## Al4SbP3 (P-43m)
GGA-PBEsol results
volume: 22 Å³/atom

## Ag2InSn (P3m1), -1.6% biaxial strain in the (0001) plane
GGA-PBEsol results
strain normal to the (0001) plane: 1.186 %

## AlZr4N3 (P6_3/mmc)
GGA-PBEsol results
volume: 14 Å³/atom

## AlAg2Co (P3m1), under uniaxial strain of +1.5% in the [11-20] direction, other dimensions fixed
GGA-PBEsol results
remark: doubtful
largest spin moment on one atom: 1.142 μB

## AlW3C2 (P6_3/mmc), applied [11-20]–[0001] shear of +3.38%
DFT-LDA results
density of states within about 0.4 eV of the Fermi level: 0.647 states/eV per atom

## Al2Zr5C3 (R-3m), +1% biaxial strain parallel to (0001)
r2SCAN meta-GGA results
density of states within about 0.2 eV of the Fermi level: 0.247 states/eV per atom

## Nb2O5 (I4/mmm)
GGA-PBEsol results
theoretical band gap: 1.0 eV
experiment: Nb2O5 (phase not stated): band gap 3.48 eV

## Sr2H2ClBr (P4mm), at 4 GPa
HSE06@PBE results
theoretical smallest direct gap: 4.723 eV

## SnCdSe2 (P4/mmm), -2.4% uniaxial strain along [001]
r2SCAN meta-GGA results
volume: 25 Å³/atom

## SnPb2Se3 (P-3m1)
GGA-PBE results
lattice constant a: 4.360 Å
lattice constant c: 10.69 Å
density: 7.267 g/cm³
mean distance to the nearest neighbour: 3.072 Å

## rock-salt CeC
SevenNet-l3i5 (machine-learned potential) results
remark: without LO-TO splitting
top optical phonon: 292 cm-1

## Al4Ba (I4/mmm), biaxially strained by +4.5% in the (001) plane, cell otherwise fixed
DFT-LDA results
density of states within about 0.2 eV of the Fermi level: 0.327 states/eV per atom
energy relative to the unstrained cell: 31.46 meV/atom
mean in-plane stress, positive in tension: 4.472 GPa

## Hf3Zr2S5Te5 (P3m1)
PBE+D3(BJ) results
remark: doubtful
density of states within about 0.4 eV of the Fermi level: 0.262 states/eV per atom

## Cu2AsF (P-4m2)
PBE+D3(BJ) results
remark: doubtful: it relaxed to a cell whose proportions differ from the given one's by over 8%
density of states within about 0.2 eV of the Fermi level: 0.241 states/eV per atom
mean Fermi velocity: 6.723 10⁵ m/s

## Ti3TaSi4 (Pmmm), +0.8% biaxial strain parallel to (001)
r2SCAN meta-GGA results
volume: 15 Å³/atom

## Na3N (P63/mmc)
PET-OMAD-S (machine-learned potential) results
remark: doubtful: the cell is unstable against strain in DFT
shear modulus (Hill average): 8.82 GPa
Young's modulus (Hill average): 24.20 GPa
elastic constant C11: 40.08 GPa
elastic constant C12: 35.97 GPa
elastic constant C13: 11.43 GPa
elastic constant C33: 85.35 GPa